Computed values

According to r²SCAN, LiTaO3 (R3c) (LiNbO3-type structure, in tension along [0001], other stresses relaxed) has a Young's modulus E in the linear elastic regime of 239 GPa. According to rev-vdW-DF2//r2SCAN+rVV10, the reaction Ta(NMe2)5 → C10H29N5Ta* + H* (by C-H scission; Ta(NMe2)5 = pentakis(dimethylamido)tantalum) at a full inhibitor layer of acetic acid (bound by AcOH → C2H3O2* + ½ H2; 7.6 per nm²) on clean Ru(0001) surface (1.57 nm² cell) (remark: not checked against measurements; from a constrained structure, not a true saddle; the inhibitors move aside, over an unknown barrier) has a ΔE‡ relative to the separated reactants of 4.58 eV, an activation energy Ea referenced to the adsorbed state of 5.11 eV and an increase in TS energy caused by the inhibitor, relative to the uninhibited surface, each at its best site of 6.04 eV. According to HSE06 on r2SCAN geometries, an O atom (bonded to 2 In and 1 Zn at 1.90 to 2.15 Å) in amorphous In-Ga-Zn oxide (In:Ga:Zn = 1:1:2) (defect-free, quenched sample 3) (remark: such values missed their lab check; a learned potential made the glass) has an oxygen-17 quadrupolar coupling C_Q of 4.98 MHz. According to DD-r2SCAN, Ge on N's site in wurtzite AlN (P63mc) (in its lowest form at each charge) (remark: not checked against measurements) has a lowest principal value of the elastic dipole tensor for q = -1, EF = E_VBM (positive = expansive) of 19.4 eV, a median eigenvalue of Pij for q = -1 and EF = Ev (positive = lattice expansion) of 32.2 eV and a largest principal value of the elastic dipole tensor in charge state -1 with the Fermi level at the VBM (positive for lattice expansion) of 32.2 eV. At the r²SCAN level, Si-terminated fluorite CoSi2(111) with a flat, clean surface (cut with its top layer 1.53 Å above the next (Si) layer, primitive surface cell) (remark: not checked against measurements) shows a proportion of electrons scattered into another band on reflection of 0.49. At the ωB97X-D3(BJ) level, gaseous Ta(OMe)⁻ (quartet, anion of: methoxotantalum) shows a Hirshfeld charge on Ta of -0.64 e, a q_Hirshfeld(OMe) of -0.36 e, a net Hirshfeld spin population at the Ta site of 2.94 and a Hirshfeld spin population of the methoxide ligand of 0.07. According to transition-state theory on rev-vdW-DF2//r2SCAN+rVV10, the reaction O-H* + MoOCl4 → O-MoCl4(OH)* on amorphous SiO2 surface with an OH density of 4.1 nm⁻² (1.45 nm² cell, gas at 10 Pa) (remark: this method missed its lab check on sticking probabilities; one patch of a glass that a learned potential made; the slab has a lower form; with estimated vibrations) has a decadic logarithm of the rate coefficient in s⁻¹ for reaction out of the adsorbed state at 250 °C of 6.6. According to GGA-PBEsol, substitutional Zr on the Ga site (Zr_Ga) in Ga1 P1 (charge +1) (remark: from a small supercell, whose images affect the defect strongly) has a Zr-P bond length (4 nearest P atoms) of 2.50 Å and a radial force constant kr between Zr and each of its 4 nearest P neighbours of 9.0 eV/Å². According to ωB97M(2)//PBE0-D3(BJ), the gas-phase reaction Ta(NtBu)(NMe2)3 → Ta(NtBu)(NMe2)2 + NMe2 (remark: not checked against measurements) has a bond dissociation enthalpy (BDE) at 298 K of 390.6 kJ/mol. At the LAK on r2SCAN geometries level, a Zn atom (bonded to 4 O; 3.22 Å from the defect) at an O vacancy holding one H (charge +1; as H on metal; the missing O was bonded to 2 In and 1 Ga; nearest metals Ga at 2.0 Å, In at 2.1 Å, In at 2.7 Å, Ga at 3.0 Å and Zn at 3.3 Å) in low-density amorphous InGaZnO4 (5.53 g/cm³) (remark: such values missed their lab check; a learned potential made the glass; the sign means little, as η is near 1) shows a C_Q (e²qQ/h) of ⁶⁷Zn of -18.2 MHz. At the optB88-vdW//rev-vdW-DF2 level, CH3CH(CH3)NCCHNC(C)CH3(a) → CH3CH(CH3)NCCHN(a) + CH3CC(a), CoAl(110), Al/Co termination (remark: the same calculation in rev-vdW-DF2 missed its lab check; the program warned about an electronic state) shows a reaction barrier measured from the adsorbed reactant of 0.85 eV. According to rev-vdW-DF2, the reaction Ni(PF3)4(g) + AlH3(N(CH3)3)(g) → NiAl(s) + N(CH3)3(g) + 4 PF3(g) + 3/2 H2(g) (remark: this method missed its lab check, putting depositions too far uphill) has an electronic energy change of the reaction, ΔE of 0.61 eV, a Gibbs free energy change at 200 °C for gaseous reactants and products each at 1 bar of -2.79 eV, a Gibbs free energy change at 300 °C for gaseous reactants and products each at 1 bar of -3.43 eV and a Gibbs free energy change at 400 °C for gaseous reactants and products each at 1 bar of -4.06 eV. At the HSE level, wurtzite-structure AlN containing 4.17 at.% beryllium and 4.17 at.% tin relative to total cations (stress-free, one quasi-random Al44Be2Sn2N48 cell) (remark: not checked against measurements) shows a cell length a of 3.110 Å and a c-axis lattice constant of 4.979 Å. According to HISS + transition-state theory with r2SCAN prefactors, a molecule of H2 occupying an interstice in an amorphous oxide of In and Ga in the atomic ratio 3:1 (mean over sites beside voids) (remark: a learned potential made the glass; not checked against measurements) has a log10 k, k in s⁻¹, for the lowest-barrier conversion H2 → one H on metal + one hydroxyl, charge state 0, 100 °C of 3.9, a log10 k, k in s⁻¹, for the lowest-barrier conversion H2 → one H on metal + one hydroxyl, charge state 0, 250 °C of 6.4 and a log10 k, k in s⁻¹, for the lowest-barrier conversion H2 → one H on metal + one hydroxyl, charge state 0, 400 °C of 7.7. At the HSE06 ΔSCF on r2SCAN geometries level, an In atom (neighbours O at 2.01, 2.04, 2.06 and 2.12 Å; nearest metal Ga at 3.21 Å) in amorphous In-Ga-Zn-O (In:Ga:Zn = 1:3:2) (defect-free, quenched sample 1) (remark: not checked against measurements; a learned potential made the glass) shows an In 3d core-level shift (CLS) from the mean In binding energy in the pristine film of 0.07 eV. According to HSE06 on r2SCAN+rVV10 geometries, HfO2 (polar orthorhombic Pca2₁) doped with Ni on 9.38% of the cation sublattice and charge-balanced by vacancies on 4.69% of O sites (stress-free, one quasi-random Hf29Ni3O61 cell) (remark: not checked against measurements) has a calculated band gap Eg (counting any defect levels) of 3.99 eV.